Computed values

Task: estimate the r2SCAN+SOC result for the (11-20) surface of PtCuAl4 (R-3m) (4.1 Å film) (remark: doubtful: it includes the strain energy of another functional's geometry).
Answer: surface energy 1.47 J/m2

Q: What does AM05 give for the HfWCo2Si2(0 1 0) surface (Pmc2_1) (t_film = 21.2 Å) (remark: doubtful: it includes the strain energy of another functional's geometry)?
A: The surface energy is 3.26 J/m2.

Q: What does GGA-PBEsol give for the (001) surface of rock-salt LaSb (Fm-3m) (19.4 Å film)?
A: The surface energy is 0.58 J/m2.

Q: What does LAK give for the (11-20) surface of MgBe2As2 (P-3m1) (3.8 Å film) (remark: doubtful: it includes the strain energy of another functional's geometry)?
A: The surface energy is 0.49 J/m2.

Task: estimate the optB88-vdW result for the ordered Sr0.5Ca0.5H2(1 0 0) surface (Pmn2_1) (t_film = 5.6 Å) (remark: doubtful: it includes the strain energy of another functional's geometry).
Answer: surface energy 0.76 J/m2

Task: estimate the r²SCAN result for the InGaAsSb(11-20) surface (R3m) (t_film = 4.4 Å).
Answer: surface energy 0.33 J/m2

Task: estimate the SevenNet-l3i5+D3(BJ) (machine-learned potential) result for the (11-20) surface of Sc2O3 (R3m) (6.8 Å film).
Answer: surface energy 1.32 J/m2

Task: estimate the GGA-PBE result for the (0001) surface of trigonal Te (P3121) (10.0 Å film).
Answer: surface energy 0.33 J/m2

Task: estimate the GGA-PBEsol result for the YScInN3(1 0 0) surface (C2/m) (t_film = 4.9 Å).
Answer: surface energy 2.69 J/m2

Task: estimate the GGA-PBE result for the wurtzite HgS(11-20) surface (t_film = 8.3 Å) (remark: doubtful: it includes the strain energy of another functional's geometry).
Answer: surface energy 0.14 J/m2

Task: estimate the GGA-PBEsol result for the Ti2CN(11-20) surface (R-3m) (t_film = 7.5 Å) (remark: doubtful: it includes the strain energy of another functional's geometry).
Answer: surface energy 3.63 J/m2

Task: estimate the MACE-MPA-0 (machine-learned potential) result for the (100) surface of HfZrO4 (C2/m) (11.8 Å film) (remark: doubtful: the cell's symmetry or starting geometry may have kept it from a lower structure).
Answer: surface energy 0.70 J/m2

Task: estimate the GGA-PBEsol result for the ordered In0.8Al0.2Sb(1 0 0) surface (Imm2) (t_film = 9.1 Å).
Answer: surface energy 0.47 J/m2

Task: estimate the GGA-PBEsol result for a (0 1 0)-oriented surface of mohite (Cu2SnS3) (t_film = 5.7 Å).
Answer: surface energy 0.49 J/m2

Q: What does GGA-PBEsol give for the TiMoC(1 0 0) surface (I-4m2) (t_film = 4.2 Å)?
A: The surface energy is 2.29 J/m2.

Q: What does r2SCAN+D3(BJ) give for the (0001) surface of β-Si3N4 (P63/m) (5.9 Å film) (remark: doubtful: it includes the strain energy of another functional's geometry)?
A: The surface energy is 3.10 J/m2.
When Si3N4 (phase not stated) is measured, the mean surface energy is 1.8 J/m² (powder, clean, not oxidised).